formula; system; method; remark; result
α-cristobalite SiO₂(101) surface with 4.9 single silanol groups per nm²; "band of the bend of OH bonded to Si (the 3rd highest in wavenumber of 3 such; 3 modes per cell) at the reacting site before the step Hf-O-H* + HfCl4 → Hf-O-HfCl3* + HCl (earlier: HfCl4 binds at O-H and loses Cl as HCl, then H2O replaces the grafted group's Cl with OH, releasing HCl (three times)), computational cell 1.6 nm² in area"; DFT (PBEsol); "not checked against measurements; less sure, as it couples to atoms that were held; rough, from few k-points"; IR band intensity per simulation cell (sum over both field directions parallel to the surface) 91 km/mol
Si(110) slab with a single H atom adsorbed on every top-layer atom; band of the antisymmetric Hf-Cl stretch of Cl bonded to Hf (2 modes per cell) at the reacting site after the step Si-H* + HfCl4 → Si-HfCl3* + HCl, computational cell 1.3 nm² in area; r2SCAN+rVV10; "not checked against measurements; this method's intensities are noisy on Si and Ge, and weak ones by twofold or more; the product may have lower forms"; IR intensity per cell with the field normal to the surface 1.9 km/mol
β-Si3N4(0001) with 6.0 NH2 and 6.0 NH per nm²; "band of the symmetric N-H stretch of hydrogen-bonded NH2 bonded to two Si (one mode per cell) at the reacting site after the step N-MoF5* + NH3 → N-MoF4(NH2)* + HF (earlier: MoF6 binds at N-H and loses F as HF; one surface proton had also moved), 1.5 nm² cell"; r2SCAN+rVV10; "not checked against measurements; the product may have lower forms"; IR intensity per cell with the field normal to the surface 59 km/mol
Ge(100)-(2×1), with one H on each dimer atom; "band of the C-H stretch of CH3 bonded to N (the lower in wavenumber of 2 such; 2 modes per cell) at the reacting site after the step Ge-H* + SiMe3(NMe2) → Ge-NMe2* + SiHMe3, 1.3 nm² cell"; DFT (PBEsol); "not checked against measurements; the product may have lower forms"; IR intensity per cell with the field normal to the surface 13 km/mol